1. Ge DB backed by three Ge atoms near the Ge(001)/Al2O3 interface, 0.7 Å into the Ge from interface 1, the upper (001) face of Ge against Al2O3, total charge +1, reaction: among the atoms of Ge-H + H in a bond of the channel, a step that breaks Ge-Ge, Ge-H, Ge-O and Ge-H and forms Ge-Ge, Ge-O and O-H: HSE06 + transition-state theory with a kT/h prefactor (remark: one path at one site in one model; a more direct path may be much lower; an end point may not be fully relaxed; more than one step, with one saddle converged; the path dips below its end; not checked against measurements) log10 of the backward rate constant in s⁻¹, including ZPE correction, at 125 °C -8.8, log10 of the backward rate constant in s⁻¹, including ZPE correction, at 400 °C 0.3
2. uncovered (111) face of copper, surface Cu atom (bonded to 9 Cu, and to S of the adsorbate; level with the adsorbate-free surface's top heavy atom) beside intact adsorbed SO2, adsorbate coverage of 1.14 per nm²: RPBE ΔSCF on r²SCAN+rVV10 geometries Fermi-referenced Cu 2p3/2 XPS binding energy calibrated to a single measured peak 932.99 eV, ΔEB(Cu 2p3/2) relative to the substrate line 0.18 eV